Computed values

According to r2SCAN+rVV10, a surface Ru atom (bonded to 9 Ru, and to 2 C of the adsorbate; 0.1 Å above the adsorbate-free surface's top heavy atom; one of 2 alike) beside intact adsorbed ZrCp(NMe2)3 on clean (0001) surface of ruthenium (coverage 0.99 per nm²) (remark: partly dissociated, with a bond stretched by over 18%) has a smallest bonded Ru–Ru distance of 2.61 Å, a length of the longest ruthenium–ruthenium bond of 2.77 Å, a minimum substrate–adsorbate bond length d(Ru–C) of 2.19 Å and a longest Ru–C bond length to the adsorbate of 2.21 Å.